| crystal | space group | case | measured | functional | result |
|---|---|---|---|---|---|
| HgSnBr6 | - | sheet | - | PBE+D3(BJ) | electron affinity 5.00 eV |
| SrNi2Ge2 | I4/mmm, No. 139 | - | band gap = 0 eV (ThCr2Si2 type, a metal, no gap) | PBEsol | computed band gap 0.00 eV |
| Zr9Mo4Co | P6_3/mmc, No. 194 | - | - | PBE | largest spin moment on one atom 0.000 μB |
| Fe5Co3Pt2 | P4/mmm, No. 123 | - | - | WC | magnetic moment 1.92 μB/atom |
| Bi2S3 | - | sheet | - | PBE | ionization potential 6.44 eV |
| MoS2 | - | sheet, -0.8% uniaxial strain in its plane, at right angles to a shortest lattice vector | - | REBO (force field) | energy relative to the unstrained cell 0.818 meV/atom; uniaxial stress, positive in tension -1.131 N/m |
| Fe2Pt3Ni3 | P-4m2, No. 115 | - | - | AM05 | density of states within about 0.2 eV of the Fermi level 0.828 states/eV per atom; spin polarisation near the Fermi level -56.29 %; largest spin moment on one atom 3.078 μB |
| NbCo2 | Fd-3m, No. 227 | - | - | PBE | density of states within about 0.2 eV of the Fermi level 1.573 states/eV per atom |